Within LDA, the La-Pb-Ga compound La3Pb2Ga (P-3m1) is found to have a volume of 28.9 Å³ per atom. the Pt-Ni-Cu-Al compound PtNiCuAl3 (P4mm) was studied in PBEsol, where its resistivity times mean free path, ρλ (along c) equals 14.50 10⁻¹⁶ Ω m² and its Poisson's ratio (Hill average) equals 0.350. Within HSE06, Sn3MgO4 (Amm2) (+4.5% shear strain between [010] and [100]) is found to have a computed band gap of 1.46 eV. ilmenite-type calcium tin oxide was studied in PBEsol+D3, where its formation energy equals -2.43 eV per atom. cuprous aluminum tetrabromide (I-4) was studied in PET-OMAD-S+D3(BJ) (machine-learned potential), where its formation energy equals -1.01 eV per atom. Within r2SCAN, the Ru-Pt compound RuPt (P4/mmm) ([100], [001] shear strain component = +5.4%) (remark: without LO-TO splitting) is found to have a highest zone-center phonon frequency of 221 cm⁻¹. Within PET-OMAD-S (machine-learned potential), half-Heusler TiIrAs (F-43m) (P = 8 GPa) is found to have a volume of 16.3 Å³ per atom. Within r2SCAN, Na3TaSSe3 (R3m) is found to have a static dielectric constant of 3.2. GaPTe2Se2 (P1) was studied in r2SCAN, where its lowest optical phonon at the zone centre (negative if imaginary) equals 45.60 cm⁻¹, its mean electronic relative permittivity equals 8.198 and its long-wavelength refractive index (mean over directions) equals 2.863. Within LDA, PbAg2Se2 (I4/mmm) is found to have a reflectance at 589 nm of 44.10 %, a refractive index at 589 nm of 3.799, an extinction coefficient at 589 nm of 2.038, a refractive index at 193 nm of 1.536 and an extinction coefficient at 193 nm of 2.051. Within HSE06, ordered PtSn0.75Si0.25S (P1) (remark: doubtful: it includes the strain energy of another functional's geometry) is found to have an energy of mixing from PtSiS and PtSnS in the Pca21 structure of 33.96 meV/atom. Mg3GaO (Pm-3m) was studied in HISS, where its lowest optical phonon at the zone centre (negative if imaginary) equals 170.4 cm⁻¹.